* a-Si3N4 with 4.3 NH2/nm² and 4.3 NH/nm², reaction N-H* + MoO2Cl2 → N-MoO2Cl* + HCl at a full inhibitor layer of butylamine (bound by BuNH2 → C4H11N*; 1.7 per nm²), 1.16 nm² supercell: r2SCAN+rVV10 (remark: an unconfirmed saddle; one patch of a glass that a learned potential made; the slab has a lower form) Bader partial charge on the reacting N atom in the transition-state structure -1.49 e, Bader partial charge on the reacting H atom in the transition-state structure 0.41 e, Bader partial charge on the reacting Mo atom in the transition-state structure 2.52 e, Bader partial charge on the reacting Cl atom in the transition-state structure -0.72 e